Compound & Case & Functional & Remark & Result \\
\hline
reaction Ru(CH3C(O)CHC(CH2)O)(acac)* → Ru(acac)* + CH3C(O)CHC(CH2)O* on Al/Ru-terminated RuAl(110) & acac: acetylacetonate & RPBE//rev-vdW-DF2 & DFT didn't follow the whole path & forward activation barrier from the adsorbed reactant 1.13 eV \\
reaction Mo(CH2CHCH2)Cp(CO)2* → Mo(CH2CHCH)Cp(CO)2* + H* on Mo(110) precovered with 9.1 NH per nm² & surface cell area 1.75 nm² & optB88-vdW//rev-vdW-DF2 & the same calculation in rev-vdW-DF2 missed its lab check on clean surfaces' barriers; the layer has a lower arrangement that the search missed; the layer rearranges into a higher form than its reference, and a lower one may exist & forward activation barrier from the adsorbed reactant 1.12 eV; saddle-point energy with respect to the gaseous reactant -1.58 eV \\